Computed values

According to DFT (r2SCAN), Na2NiO2 in Immm (+3% uniaxial strain along [100], other dimensions held) has a calculated smallest direct gap of 1.591 eV.
According to GW (G₀W₀@PBE), half-Heusler TaFeSb (+1% biaxial strain in the (001) plane) has a calculated smallest direct gap of 1.008 eV.